Computed values

Q: What does HISS give for V_Si near the SiO2/Si(001) interface, model 3 (3.4 Å from interface 1 on the Si side) (remark: one site in one model; one charge is only metastable; includes a wider rearrangement of the stack; the same calculation in HSE06 missed its lab check)?
A: The E(-1/-2) − EV, with EV of Si is 1.64 eV.